Simulation summary

zirconium iron silicide Zr2Fe3Si (P6_3/mmc, no. 194), dilute Sr impurity by r2SCAN (remark: it replaces Zr; with a chemical potential of -0.58 eV for the replaced atom) -> heat of solution ΔH_sol from the pure element 3.09 eV
mercury cadmium selenide HgCd3Se4 (Pmn2_1, no. 31), point defect In_Cd, site 4b at 0.25 0.67 0.0, in the growth that favours it most by r2SCAN+rVV10 with HSE06 band edges -> formation energy for EF in the middle of the band gap -0.40 eV
calcium titanium nitride Ca4TiN4 (P-1, no. 2), point defect H_i by r2SCAN with HSE06 band edges (remark: further charges may be stable) -> (-1/+1) defect level above the top of the valence band 1.40 eV, (-1/+1) defect level below the bottom of the conduction band 1.08 eV
scandium rhodium phosphide ScRh6P4 (P-6, no. 174), dilute Fe impurity by r2SCAN (remark: it replaces Rh) -> solution energy referenced to the solute chemical potential at saturation 0.02 eV, solute misfit volume -3.5 Å³ per solute atom, solute magnetic moment 1.6 Bohr magnetons
beta-Si3N4 (P6_3/m, no. 176), point defect Si_i by r2SCAN with HSE06 band edges (remark: further charges may be stable) -> number of unpaired electrons in the +3 charge state 1, number of unpaired electrons in the +2 charge state 0.00, number of unpaired electrons in the +1 charge state 1, number of unpaired electrons in the -1 charge state 1, number of unpaired electrons in the -2 charge state 0.00, number of unpaired electrons in the -3 charge state 1
AlAs, O migration by the interstitial mechanism, zinc-blende, charge -2 by HSE06 -> ΔEm for three-dimensional migration 2.43 eV
barium ruthenium oxide BaRuO4 (P2_1/c, no. 14), neutral point defect V_Ba, Ba-rich by r2SCAN -> formation energy E_f 8.09 eV
Sr6Ni5O15 (R32), (10-11) surface, ending in O over SrO and, on the other side, ending in O over SrNi by r2SCAN+U -> mean E_surf 1.08 J/m², unoccupied surface-state position below the conduction band edge 0.21 eV, half the trace of the mean surface stress tensor (tensile positive) 0.7 N/m